At the r²SCAN level, silver tetracyanoaurate(III) (P2/c, no. 13) shows a shear modulus G of 5.1 GPa, a modulus of elasticity of 14.1 GPa, a Poisson coefficient of 0.39, a theoretical density of 3.46 g/cm³, a bulk modulus −V(∂P/∂V) of 12.3 GPa and a Ranganathan–Ostoja-Starzewski anisotropy index of 16.